1. MgCoGaO4 in Imma: r²SCAN net magnetization 0.00 μ_B/atom
2. Mg3 O4 Zn1 in Pm-3m: MACE-MPA-0 (machine-learned potential) polycrystalline shear modulus in the Voigt-Reuss-Hill approximation 99.89 GPa, Young's modulus (Voigt–Reuss–Hill average) 247.1 GPa, relative energy vs. the Cmmm polymorph -2.23 meV atom⁻¹
3. Ti3Nb3C4 in P3m1, on the lattice of Ti3V3C4: LDA theoretical E_gap 0.00 eV
4. dhcp Al: MACE-MPA-0 (machine-learned potential) C44 20.58 GPa, ν (Hill average) 0.359, longitudinal wave velocity of the polycrystalline aggregate 6.456 km/s, transverse wave speed c_T in a polycrystalline solid 3.029 km/s, Debye characteristic temperature from elastic data 399.0 K; vs measured: Al (Fm-3m): Poisson's ratio = 0.33 (cast), longitudinal speed of sound = 6.42 km/s (approximate), transverse speed of sound = 3109 m/s (polycrystal); Al (phase not stated): Debye temperature = 398 K (19 to 773 K, calorimetric, fit over the temperature range)
5. O12 V5 in C2: r²SCAN theoretical E_gap 0.37 eV
6. Pt1 Si1 Zr1 in F-43m: LDA formation enthalpy -1.07 eV atom⁻¹
7. B1 C1 Ga2 W2 in Amm2: revPBE DOS within ~0.2 eV of E_F 0.441 states/eV per atom
8. Bi4 Ge1 Se8 Sn1, ultrathin sheet, +0.5% biaxial strain in its plane: r²SCAN energy relative to the unstrained structure 0.281 meV atom⁻¹, average in-plane stress (tensile positive) 0.518 N/m
9. O2 Ti1 in P6_422, -3% biaxial strain in the (0001) plane, other dimensions held: GFN1-xTB (tight binding) effective mass of electrons 2.14 m_e; vs measured: unstrained O2 Ti1 (anatase, I41/amd): electron mass = 1 m_e (single crystal)
10. Br6 Cs2 Pb1 Sn1 in P4/mmm: PBE cell volume per atom 42.3 Å³ per atom
11. Cu1 In1 O2 in P4mm, at 4 GPa: PBE lattice constant a 3.950 Å, unit-cell parameter c 3.083 Å, ρ 7.260 g/cm3, average distance from each atom to its closest neighbor 2.069 Å, shortest bond length from O to its first coordination sphere 1.982 Å, relative change in volume ΔV/V_0 -8.523 %
12. Cd1 S2 Te1 Zn2 in P3m1, +0.5% biaxial strain in the (11-20) plane: PET-OMat-S (machine-learned potential) energy relative to the unstrained structure 0.365 meV atom⁻¹, ⟨σ_∥⟩ (tension positive) 0.463 GPa